First-principles data

rhombohedral ordered Ga0.5Al1.5O3 (R3, No. 146), +2% strain along [11-20], no Poisson relaxation by DFT (PBEsol) -> mean distance to the nearest neighbour 1.883 Å, shortest distance from Ga to its first shell of neighbours 1.916 Å, longest distance from Ga to its first shell of neighbours 2.125 Å
trigonal ordered Sc0.25Al0.75N (P3m1, No. 156), fixed GaAl3N4 cell by DFT (PBE) -> mean distance to the nearest neighbour 1.893 Å, mean distance from the Sc site to its 4 nearest neighbours 2.016 Å
HfTe2, atomically thin sheet by DFT (PBE) -> mean distance to the nearest neighbour 2.898 Å, height between the outermost atoms 3.537 Å, lattice constant a 3.977 Å, mean distance from the Te site to its 3 nearest neighbours 2.898 Å
cubic Ni (Fm-3m, No. 225) by DFT (PBEsol) -> mean distance to the nearest neighbour 2.448 Å, lattice constant a 3.461 Å, mean distance from the Ni site to its 12 nearest neighbours 2.448 Å [experiment: a = 3.517 Å (fcc)]
tetragonal ordered Mg0.5Zn0.5O (P-4m2, No. 115), shear strain of +3.6% between the [100] and [001] directions by DFT-LDA -> mean distance to the nearest neighbour 1.947 Å, shortest distance from O to its first shell of neighbours 1.942 Å, longest distance from O to its first shell of neighbours 1.960 Å
Sb2S3, atomically thin sheet, uniaxially strained by -0.8% along a shortest lattice vector by DFT (PBE) -> mean distance to the nearest neighbour 2.718 Å, height between the outermost atoms 6.535 Å, shortest distance from S to its first shell of neighbours 2.672 Å, longest distance from S to its first shell of neighbours 2.905 Å, transverse strain in the plane 0.212 %
delta-WN (P-6m2), -2.25% biaxial strain in the (0001) plane, other dimensions held by DFT (PBEsol) -> mean distance to the nearest neighbour 2.157 Å, shortest distance from W to its first shell of neighbours 2.157 Å, longest distance from W to its first shell of neighbours 2.157 Å
Ga5AlP4As2 (Cm), -4.5% biaxial strain in the (100) plane, other dimensions held by DFT (PBEsol) -> mean distance to the nearest neighbour 2.302 Å, shortest distance from As to its first shell of neighbours 2.358 Å, longest distance from As to its first shell of neighbours 2.368 Å